crystal & symmetry & system & method & E_surf [J/m²] \\
\hline
Ga2 I6 Zr1 & #148 & (20-25) surface plane & r²SCAN+D4 & 0.15 \\
Ag1 Pt5 Se8 & #216 & (111) surface plane & r²SCAN & 0.55 \\
Sn1 Ti6 Zn1 & #187 & (0001) surface plane & r²SCAN & 1.68 \\
Cu9 Mg2 Y1 & #194 & (10-12) surface plane & r²SCAN & 1.52 \\
Be16 Mg1 Te32 Zn15 & #119 & (100) surface plane & r²SCAN & 0.36 \\
FeGa & R-3m & (10-10) surface & r²SCAN & 1.57 \\
Al1 Ga1 Sb2 & #122 & (211) surface plane & r²SCAN+rVV10 & 0.79 \\
Cu2 Ge1 Hg1 S2 Se2 & #5 & (101) surface plane & r²SCAN & 0.41 \\